DFT results

[r2SCAN] monoclinic HfO2 (P21/c), interstitial N next to interstitial N, charge +4, Ci symmetry, atom: the other of the defect's two N, with 2 O, 1 N and 4 Hf as neighbours: Einstein wavenumber ν̃_E in the stiffest direction with the remaining atoms held fixed = 858 cm-1, single-atom vibrational frequency along the axis of intermediate stiffness with all other atoms frozen = 750 cm-1, Einstein wavenumber along the softest principal axis (all other atoms fixed) = 684 cm-1
[r2SCAN] corundum (Al2O3), H interstitial adjacent to C incorporated on the O sublattice, charge 0, C1 symmetry, atom: the defect's H, with 1 C and 1 Al as neighbours: Einstein wavenumber ν̃_E in the stiffest direction with the remaining atoms held fixed = 3043 cm-1, single-atom vibrational frequency along the axis of intermediate stiffness with all other atoms frozen = 1162 cm-1, Einstein wavenumber along the softest principal axis (all other atoms fixed) = 524 cm-1